a free-standing (101) slab of polar orthorhombic (Pca21) HfO2 with 8 cation layers (polar axis along c, 2 H2O adsorbed on each surface and 1 H⁺ transferred from the positive to the negative surface per 36 Å² cell) was studied in r2SCAN+rVV10 (remark: not checked against measurements; sensitive to the arrangement of H; the k-mesh can miss a band edge), where its electron affinity χ of the positively poled surface, referenced to the bulk conduction band minimum equals 2.03 eV and its electron affinity of the P− face measured from the bulk EC equals 0.57 eV. Within HSE06, wurtzite AlN with B on 25% of the cation sites, with the dopants filling whole columns along c (stress-free, Al36B12N48 cell, single domain) (remark: not checked against measurements) is found to have an e33 of 1.35 C/m², an e31 of -0.50 C/m², an e15 of -0.17 C/m² and an e31,eff of a substrate-clamped thin film of -0.96 C/m². The reaction Hf(NMe2)4 → C8H23HfN4* + H* (by C-H scission; Hf(NMe2)4 = tetrakis(dimethylamido)hafnium) at a full inhibitor layer of methanesulfonic acid (bound by MeSO3H → CH3SO3* + ½ H2; 5.7 per nm²), less one molecule per cell, on clean (0001) surface of ruthenium (1.57 nm² supercell) was studied in r2SCAN+rVV10 (remark: not checked against measurements; a product has no bond to the surface, and might desorb; the inhibitors move aside, over an unknown barrier), where its E(adsorbed products) − E(separated reactants) equals -1.12 eV. *CH2CHC → *CHCHC + *H on the Ni/Si-terminated NiSi(111) facet was studied in RPBE//rev-vdW-DF2, where its Ea from the adsorbed reactant equals 1.17 eV.